DFT results

O vacancy with added 2 H near the interface of SiO2 on the polar faces of 4H-SiC, 0.7 Å inside the amorphous SiO2 layer from interface 2, which it forms with the C face ((000-1)) of 4H-SiC | HISS (remark: one site in one model; shallow levels aren't counted) | most stable charge state from the VBM to the CBM of 4H-SiC: 0.00 e
Ba-doped tetragonal (P42/nmc) ZrO2 with Ba on 6.25% of cation sites and compensating vacancies on 3.12% of O sites, εxx = εyy = +2% referred to the polar phase's (111) plane, this phase's own lowest-energy orientation, one SQS realization, Zr30Ba2O62 | HSE06 on r2SCAN+rVV10 geometries (remark: not checked against measurements; the polar phase is strongly distorted; the tetragonal cell is distorted, and is tetragonal only on average) | highest occupied level relative to that of the polar Pca2_1 film, aligned at the anions: -0.03 eV | conduction-band offset relative to the polar Pca21 film (anion-aligned): -0.02 eV
(H3Si)3N adsorbed on pristine GaN(10-10), coverage 1.01 per nm², reacted: split into Si3NH7 (on N) and 2 × H (on Ga), 2 Si-H bonds opened | ωB97M-V//r2SCAN+rVV10 (remark: not checked against measurements; other products may be lower) | reactive adsorption energy relative to the gas-phase molecule (negative = exothermic): -5.44 eV
fluorinated In2O3(111) surface of the bixbyite phase at a F coverage of 3.4 nm⁻², ligand transfer F* + AlCl(CH3)2 → Cl* + AlF(CH3)2, which hands Cl to a top In atom (originally bonded to 3 O and 3 F), 1.78 nm² surface cell | ωB97M-V//r2SCAN+rVV10 (remark: not checked against measurements; the reagent may bind far more strongly at the surface's O) | binding energy of the reactant on the surface before reaction (negative if bound): -2.38 eV
cuprite Cu2O, Zn-on-Cu substitution, charge -1, atom: O with 3 Cu at 1.83 to 1.88 Å and 1 Zn at 1.98 Å, 2.0 Å from the defect | HSE06 ΔSCF on r2SCAN geometries (remark: such values missed their lab check) | O 1s XPS chemical shift relative to the defect-free host: -1.31 eV
monoclinic Ga2O3, Ge-on-Ga substitution neighboring a Ca-on-Ga substitution, charge +1, spin 1/2, on the Ga site with 4 O at a mean 1.84 Å and the Ga site with 6 O at a mean 2.00 Å, about C1 symmetry, nucleus: Ga with 6 O at 1.94 to 2.09 Å, 4.4 Å from the atom with the most spin | HSE06 (remark: the isotropic part lacks core polarization) | ⁶⁹Ga isotropic hyperfine coupling: -8.03 MHz | b(⁶⁹Ga) (axial hf term, A∥ = a + 2b): 0.70 MHz
2H-MoS2, W-on-Mo substitution neighboring a C-on-S substitution, 2H polytype, at the measured lattice, charge -1, Cs symmetry, local vibrational mode: the highest of 3, mainly a stretch of W-C | RPBE | harmonic vibrational frequency: 612 cm-1
amorphous In-Zn-O with In:Zn = 5:1, In atom (bonded to 5 O; 2.98 Å from the defect) at interstitial H (charge +1; as a hydroxyl; nearest metals In at 2.6 Å, In at 2.7 Å, In at 2.8 Å, In at 2.9 Å and In at 3.0 Å) | HSE06 on r2SCAN geometries (remark: such values missed their lab check, which had only other elements; a learned potential made the glass) | ¹¹⁵In quadrupolar coupling constant C_Q: -265 MHz
Ni diffusion along the fcc Al Σ3[1-10](112) STGB | PBEsol (remark: the same calculation in r2SCAN missed its lab check; may depend on the cell's width) | Em of the Ni interstitial/interstitialcy along [11-1]: 1.43 eV
pre-reactive complex of the abstraction RuH2(PF3)4 + Cl → RuH(PF3)4 + HCl in the gas phase, doublet spin state | ωB97X-D3(BJ) | molar entropy at 298 K and 1 bar referenced to the isolated reactants: -119.7 J/(mol K) | bond length d_Ru–Cl of the additional bond between the two reacting species: 2.84 angstrom | Mayer bond order (MBO) of the additional Ru–Cl bond linking the reactants: 0.45 | bond length d_P–Cl of the additional bond between the two reacting species: 2.68 angstrom | Mayer bond order (MBO) of the additional P–Cl bond linking the reactants: 0.28 | Hirshfeld partial charge summed over the first reactant's atoms: 0.27 e
Ta3N5 (amorphous), one N2 molecule, static structure, most stable location in one simulation box, center-to-nearest-atom distance in undisturbed glass: 2.54 Å, shortest contact: N···Ta 2.33 Å | r2SCAN+rVV10 (remark: a learned potential made the glass; bonds of the glass change; for the intact gas, which may also react with the glass) | q_Bader(molecule): -0.18 e | intramolecular bond distance: 1.118 angstrom | Δr_max of the host atoms: 0.41 angstrom | energy cost of deforming the glass: 0.43 eV
amorphous phase of In-Ga-Zn-O with 1:1:2 cation stoichiometry, Ga atom (bonded to 4 O; 2.86 Å from the defect) at interstitial H (charge -1; as a hydroxyl; nearest metals Zn at 2.4 Å, In at 2.6 Å, In at 2.7 Å, Ga at 2.9 Å and Zn at 2.9 Å) | HSE06 on r2SCAN geometries (remark: such values missed their lab check; a learned potential made the glass; it may ionize in a larger cell; metals trap two of the electrons, and in HSE06 such forms are almost never as stable as charge +1; includes a lasting rearrangement of the glass) | C_Q(⁷¹Ga): -10.8 MHz
Zn2SnO4 (P4122) with Mo on 12.5% of the Zn sites (3.1×10²¹ cm⁻³), periodic array of neutral dopants, site beside 6 O, at the undoped r2SCAN lattice, no spin-orbit coupling | r2SCAN (remark: not checked against measurements) | EF − EC (rigid-band approximation, undoped host at the same electron concentration): 1.912 eV | electronic density of states at EF from the undoped band structure, rigidly filled with the same number of conduction electrons: 3.6e+21 per eV per cm³
c-BN, Si-on-B substitution neighboring a S-on-N substitution, charge 0, atom: N with 2 B at 1.42 Å and 1 Si at 1.64 Å, 1.6 Å from the defect | r2SCAN | QTAIM atomic charge of N in the ground state: -2.20 e | Bader charge difference Δq of N (defective minus pristine crystal): -0.01 e
Ge(110), with one H on each top Ge atom, etch step (*Ge)(*GeH)GeF2 + HF(g) → (*GeH)GeF3 + *GeH (HF breaking the Ge-Ge back bond; once the site has reacted with 1 HF), 1.36 nm² cell | HSE06-D3(BJ)//r2SCAN+rVV10 with a ωB97M-V cluster correction (remark: not checked against measurements) | initial-state adsorption energy Ead (negative for binding): -0.34 eV | energy change on forming the product from the separated reactants: -0.57 eV
free-standing (011) slab of polar orthorhombic (Pca21) HfO2 with 8 cation layers, polarization along c, per 37 Å² cell: 1 H2O on each side, 1 H⁺ removed from the positive side and added to the negative side | LDA on r2SCAN+rVV10 geometries (remark: not checked against measurements; the bare film is only metastable) | ΔE_ads per cell for H2O on the clean film (negative for exothermic adsorption): -5.125 eV
RuSi (space group Pm-3m), I migration by the interstitial mechanism, at rest I takes a site of Si and pushes that atom out | RPBE + harmonic transition-state theory on rescaled r2SCAN geometries and vibrations (remark: not checked against measurements; the small cell strains the interstitial, raising its energy; the small cell strains the saddle, raising its energy; one saddle of the network is mostly a move of host atoms, with an assumed prefactor; most of the impurity would be trapped at vacancies, so a measured diffusivity would be lower) | common logarithm of the diffusion constant in m² s⁻¹ at 100 °C: -30.8 | common logarithm of the diffusion constant in m² s⁻¹ at 400 °C: -20.5 | common logarithm of the diffusion constant in m² s⁻¹ at 800 °C: -15.7 | Arrhenius activation energy Ea of diffusion at 400 °C: 1.71 eV | log10 D0 (D0 in m²/s, T = 400 °C): -7.7
β-ZrF4(100), reaction Zr* + F* + CH3COOH(g) → Zr(CH3COO)* + HF(g) at a top Zr atom (originally bonded to 6 F), 1.54 nm² cell | r2SCAN+rVV10 (remark: not checked against measurements) | ΔE_uptake of the ligand: -0.70 eV
F diffusion along the Σ5 (001) twist GB in fcc Ir | r2SCAN (remark: this method missed its lab check) | relative energy of substitutional F, referenced to the most stable F state there: 0.00 eV | energy of the F–vacancy pair on the Ir lattice sites above the F ground-state configuration there: 0.31 eV | E(F_i) − E(most stable F state there): 1.21 eV
rock-salt ZrN (space group Fm-3m), Li on Zr's site | PBEsol (remark: not checked against measurements) | isotropic elastic dipole (positive for lattice expansion): -5.3 eV
freestanding ZnO thin film with (0001) orientation and 6 cation layers derived from the wurtzite structure (P63mc), (2×2) cell, Cl⁻(ads) on the + face, H⁺(ads) on the − face, 1 of each per 36 Å² | LDA on r2SCAN+rVV10 geometries (remark: not checked against measurements; unsure, as the film's gap is nearly or fully closed in r2SCAN+rVV10; includes the effect of the field from its faces' net charge; the bare film is only metastable) | ΔE per surface charge pair added by HCl uptake, vs. the bare slab (negative if favorable): -4.168 eV
Al–I bond cleavage in surface-bound Al(N(CH3)2)2I, giving adsorbed Al(N(CH3)2)2 and adsorbed I, on Al/Cu-terminated η2-CuAl(001) (lattice axes b < c < a) | harmonic transition-state theory on optB88-vdW//rev-vdW-DF2 (remark: the same calculation in rev-vdW-DF2 missed its lab check on barriers) | 200 °C forward rate constant, log10(k/s⁻¹): 5.7 | 300 °C forward rate constant, log10(k/s⁻¹): 7.0 | 400 °C forward rate constant, log10(k/s⁻¹): 7.9 | common logarithm of the rate constant of the back reaction in s⁻¹ per site, at 300 °C and unit coverages: 6.6 | base-10 logarithm of the reactive sticking coefficient at 300 °C: 0.0
ZnSe:Na (F-43m, N_Na = 6.9×10²⁰ cm⁻³, 3.12% of Zn sites), r2SCAN cell size and shape kept as before doping, periodically spaced neutral dopants, local point group -43m | r2SCAN (remark: not checked against measurements) | average first-shell distance around sodium: 2.669 angstrom | off-site displacement of the sodium atom: 0.00 angstrom | average distance from the original host atom to its nearest neighbors before substitution: 2.454 angstrom
tetragonal (P42/nmc) ZrO2 with Ga on 6.25% of the cation sites and compensating vacancies on 1.56% of the O sites, clamped to the polar phase's (001) plane at 0% biaxial strain, in its own lowest orientation, one quasi-random Zr30Ga2O63 cell | HSE06 on r2SCAN+rVV10 geometries (remark: the same calculation in r2SCAN+rVV10 missed its lab check) | energy relative to the polar orthorhombic Pca2_1 film: 4.4 meV per formula unit
asymmetrical tilt boundary (0 0 1)/(-2 2 1) in face-centered cubic copper, tilt axis [110], misorientation 70.5° | r2SCAN | interface excess volume per area: 0.17 angstrom
S on Cu sites at the coincidence-matched interface of TiN(001) with Al-terminated θ-CuAl2(001), 0.72 nm² of interface per solute atom, surface cell ratio 1:4, relative rotation 0°, residual TiN strain 0.3% / 0.3% | RPBE (remark: the same calculation in r2SCAN missed its lab check; an idealized interface, with no sites tried inside the TiN) | free-surface minus interface segregation energy per solute atom (Rice-Wang, negative = embrittling), with the solute on the TiN fracture surface: -0.23 eV
Mo2N (space group I4_1/amd), diffusion of interstitial Mg | optB86b-vdW on r2SCAN geometries (remark: not checked against measurements; the host's order may not be its lowest; the perfect host can distort, which makes this less sure; a lower path may be missing) | Em (3D): 0.59 eV | formation energy of the highest transition state for Mg migration, referenced to bulk Mg: 6.21 eV
reaction MoH2Cp2* → MoH2(Cp)* + (Cp)* on Mo(110) precovered with 11.4 NH per nm², surface cell area 1.75 nm² | harmonic transition-state theory on RPBE//rev-vdW-DF2 (remark: may be too fast, as any rise to the separated fragments isn't counted) | log10(sr) at 300 °C, with sr the reactive sticking coefficient without blocking by the layer: -31.1
near-interface In_Hf in an a-HfO2/a-InGa3Zn2O8 stack, 5.7 Å from interface 2 in a-HfO2, coordinated by 7 O | TASK (remark: one site in one model; one charge is only metastable; the glass itself may hold the carrier; includes a wider rearrangement of the stack; the same calculation in HSE06 missed its lab check) | 0/-1 CTL referenced to the VBM of amorphous InGa3Zn2O8: -0.66 eV
Sb_Mo in a-Mo2C, mean across local environments, one per site | RPBE on r2SCAN geometries (remark: not checked against measurements; a learned potential made the glass; some hops differ from the host atom's; only 2 sites gave a value; sites were chosen for an easy hop of the host's atom) | activation energy offset from molybdenum self-diffusion by vacancy hopping (migration energy difference minus vacancy binding energy): -0.75 eV
gas-phase ligand-exchange reaction MoO2(CH3)Cl + Al(CH3)3 → MoO2(CH3)2 + Al(CH3)2Cl | PBE0-D3(BJ)//ωB97X-D3(BJ) (remark: not checked against measurements) | enthalpy of reaction at 298 K: -31.6 kJ/mol
CTa (space group Fm-3m), Sb interstitial | r2SCAN (remark: not checked against measurements; it pushes an atom of C off its site) | solution energy of Sb relative to bulk Sb: 13.36 eV